AMSET without the carriers' screening of phonons (r²SCAN's bands fitted to HSE06's, with spin-orbit coupling) run on calcio-olivine (Ca2SiO4) finished: ratio of POP to total scattering rate for electrons in the pristine crystal at T = 900 K = 100 %, thermoelectric power factor (PF) anisotropy ratio, best/worst axis, with electron doping optimised for the best axis (AMSET, T = 900 K) = 1.5, (S²σ)_max along the best-performing axis (n-type, T = 900 K, AMSET) = 2.1 μW/(cm K²), electron conductivity σ_n at 900 K (10¹⁹ electrons/cm³, AMSET) = 6 S/cm, μ_n from AMSET at 900 K and 10¹⁹ electrons/cm³ = 4 cm²/(V s)
AMSET without the carriers' screening of phonons (r²SCAN's bands fitted to HSE06's, with spin-orbit coupling) run on Cd3Te2S (space group P3m1, trigonal) finished: ratio of POP to total scattering rate for electrons in the pristine crystal at T = 900 K = 96 %, thermoelectric power factor (PF) anisotropy ratio, best/worst axis, with electron doping optimised for the best axis (AMSET, T = 900 K) = 1.0, (S²σ)_max along the best-performing axis (n-type, T = 900 K, AMSET) = 4.5 μW/(cm K²), electron conductivity σ_n at 900 K (10¹⁹ electrons/cm³, AMSET) = 103 S/cm, μ_n from AMSET at 900 K and 10¹⁹ electrons/cm³ = 65 cm²/(V s)
AMSET without the carriers' screening of phonons (r²SCAN's bands fitted to HSE06's, with spin-orbit coupling) run on CaSnCl4 (space group C2/m) finished: ratio of POP to total scattering rate for electrons in the pristine crystal at T = 900 K = 90 %, thermoelectric power factor (PF) anisotropy ratio, best/worst axis, with electron doping optimised for the best axis (AMSET, T = 900 K) = 81.3, (S²σ)_max along the best-performing axis (n-type, T = 900 K, AMSET) = 3.5 μW/(cm K²), electron conductivity σ_n at 900 K (10¹⁹ electrons/cm³, AMSET) = 1 S/cm, μ_n from AMSET at 900 K and 10¹⁹ electrons/cm³ = 1 cm²/(V s)
AMSET without the carriers' screening of phonons (r²SCAN's bands fitted to HSE06's, with spin-orbit coupling) run on CaMgS2 (space group R-3m) finished: ratio of POP to total scattering rate for electrons in the pristine crystal at T = 900 K = 98 %, thermoelectric power factor (PF) anisotropy ratio, best/worst axis, with electron doping optimised for the best axis (AMSET, T = 900 K) = 1.2, (S²σ)_max along the best-performing axis (n-type, T = 900 K, AMSET) = 11.2 μW/(cm K²), electron conductivity σ_n at 900 K (10¹⁹ electrons/cm³, AMSET) = 13 S/cm, μ_n from AMSET at 900 K and 10¹⁹ electrons/cm³ = 8 cm²/(V s)
AMSET without the carriers' screening of phonons (r²SCAN's bands fitted to HSE06's, with spin-orbit coupling) run on ZrS2 (space group P-3m1, trigonal) finished: ratio of POP to total scattering rate for electrons in the pristine crystal at T = 900 K = 94 %, thermoelectric power factor (PF) anisotropy ratio, best/worst axis, with electron doping optimised for the best axis (AMSET, T = 900 K) = 29.2, (S²σ)_max along the best-performing axis (n-type, T = 900 K, AMSET) = 34.9 μW/(cm K²), electron conductivity σ_n at 900 K (10¹⁹ electrons/cm³, AMSET) = 9 S/cm, μ_n from AMSET at 900 K and 10¹⁹ electrons/cm³ = 5 cm²/(V s)
AMSET without the carriers' screening of phonons (r²SCAN's bands fitted to HSE06's, with spin-orbit coupling) run on MgZnTeSe (space group R3m, rhombohedral) finished: ratio of POP to total scattering rate for electrons in the pristine crystal at T = 900 K = 95 %, thermoelectric power factor (PF) anisotropy ratio, best/worst axis, with electron doping optimised for the best axis (AMSET, T = 900 K) = 1.3, (S²σ)_max along the best-performing axis (n-type, T = 900 K, AMSET) = 6.7 μW/(cm K²), electron conductivity σ_n at 900 K (10¹⁹ electrons/cm³, AMSET) = 87 S/cm, μ_n from AMSET at 900 K and 10¹⁹ electrons/cm³ = 54 cm²/(V s)
AMSET without the carriers' screening of phonons (r²SCAN's bands fitted to HSE06's, with spin-orbit coupling) run on ordered Mg0.25Zn0.75Se (space group I-42m, tetragonal) finished: ratio of POP to total scattering rate for electrons in the pristine crystal at T = 900 K = 95 %, thermoelectric power factor (PF) anisotropy ratio, best/worst axis, with electron doping optimised for the best axis (AMSET, T = 900 K) = 1.0, (S²σ)_max along the best-performing axis (n-type, T = 900 K, AMSET) = 4.7 μW/(cm K²), electron conductivity σ_n at 900 K (10¹⁹ electrons/cm³, AMSET) = 92 S/cm, μ_n from AMSET at 900 K and 10¹⁹ electrons/cm³ = 57 cm²/(V s)
AMSET without the carriers' screening of phonons (r²SCAN's bands fitted to HSE06's, with spin-orbit coupling) run on InSnTe3 (space group R-3, rhombohedral), temperature: 900, bands: hse06, carriers: electrons, doping: 19 finished: ratio of POP to total scattering rate for electrons in the pristine crystal at T = 900 K = 91 %, polar optical phonon scattering rate of electrons in the pure crystal at 900 K = 72.5 per ps, n-type Seebeck coefficient S (10¹⁹ cm⁻³, 900 K, AMSET) = -257 μV/K